DFT results

Crystal; Space group; System; Method; Remark; Result
beta-Si₃N₄; -; Mg_Si center, charge -1, Cs symmetry, local vibrational mode: the 3rd highest of 3, mostly of atoms other than the defect's Mg, in a phonon gap; DFT-r2SCAN; "its lab check passed, but had no case like this; may lie within the host's longitudinal optical band"; change in harmonic vibrational wavenumber when magnesium-26 replaces magnesium-24 in the defect center -1.3 cm-1
substitutional Ga at the Co site 4.1 Å below the Al/Co-terminated CoAl(110) surface; -; -; r²SCAN+rVV10 on rescaled rev-vdW-DF2 geometries; "the same calculation in rev-vdW-DF2 missed its lab check on pure metals; the slab may have a lower magnetic state"; substitution energy of Ga for Co (Ga referenced to gas-phase GaH₃ minus 3/2 H₂, Co to ferromagnetic bulk Co) 0.53 eV
hydroxylated monoclinic HfO2(-111), with 2.3 terminal OH and 2.3 bridging OH per nm²; -; "surface O atom (bonded to H and 2 Hf, and to Mo of the adsorbate; donating an H bond to O; 0.5 Å below the adsorbate-free surface's top heavy atom) beside the adsorbed product of the step Mo(CO)6 → Mo(CO)5* + CO, coverage 0.76 per nm²"; r²SCAN ΔSCF on r²SCAN+rVV10 geometries; "its lab check passed, but had no case like this; the product may have lower forms"; "O 1s core-electron binding energy (CEBE) from the adsorbate-free substrate's vacuum level on a scale anchored to one measured line 536.52 eV; binding energy offset of the oxygen 1s photoemission peak from the substrate's own peak 1.32 eV; initial-state contribution to the O 1s core-level shift relative to the substrate peak 0.84 eV; O 1s final-state shift vs. the substrate line 0.48 eV"
amorphous In-Ga-Zn oxide (In:Ga:Zn = 2:2:1); -; O atom (bonded to 3 In and 1 Zn at 2.12 to 2.25 Å), defect-free, quenched sample 8; r²SCAN with semicore states; "such values missed their lab check; a learned potential made the glass"; ¹⁷O QCC (C_Q) 2.38 MHz
otherwise clean Si(001)-2×1, strained by +1.5% in its plane; -; "reaction SiH3* → SiH2* + H* (decomposition of an adsorbed fragment; the group's H moves to a surface Si atom that is three or more bonds from its site, and its Si atom bonds to a surface Si atom that is two bonds from its site) at the two atoms of one dimer (Si-SiH3 and Si-H), 2.44 nm² cell"; rev-vdW-DF2//r²SCAN+rVV10; "not checked against measurements; a bare dimer is flat rather than buckled in some state; on this stretched face a flat dimer may be lower"; "energy of reaction -0.37 eV; best-site reaction energy to the product, among the sites sampled -0.73 eV"
Al; Fm3̄m; interstitial hydrogen diffusion, H₂ pressure of 1 bar, dilute-solution approximation, neglecting tunneling and compound formation; RPBE + harmonic transition-state theory on rescaled r²SCAN geometries and vibrations; the same calculation in r2SCAN missed its lab check on activation energies; "base-10 logarithm of the permeability in atoms per meter per second at 100 °C 4.6; base-10 logarithm of the permeability in atoms per meter per second at 400 °C 11.2; base-10 logarithm of the permeability in atoms per meter per second at 800 °C 14.3"
SiMeCl3 adsorbed on α-cristobalite SiO2(101) with 2.4 OSiMe3 and 2.4 OH per nm²; -; adsorbed without dissociation, 0.61/nm²; HSE06-D3//r²SCAN+rVV10; "not checked against measurements; one of several forms of this termination"; binding energy to the surface (negative if bound) -0.51 eV
reaction Al(EtCp)(CH3)2* → Al(EtCp)(CH3)* + CH3* on Al/Ni-terminated NiAl(110); -; -; harmonic transition-state theory on rev-vdW-DF2; this method missed its lab check on barriers; "lg(k_fwd/s⁻¹) at 200 °C 10.9; lg(k_fwd/s⁻¹) at 300 °C 11.3; lg(k_fwd/s⁻¹) at 400 °C 11.6; common logarithm of the rate constant of the back reaction in s⁻¹ per site, at 300 °C and unit coverages 10.4; log10 γ at 300 °C, γ = reaction probability per gas-surface collision 0.0"